Calculated properties

| crystal | space group | case | method | remark | result |
|---|---|---|---|---|---|
| Na5Cl3I2 | C2/m | - | GGA-PBE | - | smallest first-neighbour distance of sodium 2.791 Å; largest Na–ligand distance in the first coordination shell 3.285 Å |
| monoclinic NaLi2F3 | P2/m | - | GGA-PBEsol | - | smallest first-neighbour distance of sodium 2.159 Å; largest Na–ligand distance in the first coordination shell 2.197 Å |
| monoclinic NaMnO2 | P2/c | - | GGA-PBEsol | - | smallest first-neighbour distance of sodium 2.326 Å; largest Na–ligand distance in the first coordination shell 2.409 Å |
| trigonal Na6S5O | P31m | +2.4% (0001) biaxial strain | GGA-PBEsol | doubtful | smallest first-neighbour distance of sodium 2.314 Å; largest Na–ligand distance in the first coordination shell 3.325 Å; strain perpendicular to the (0001) plane -0.280 % |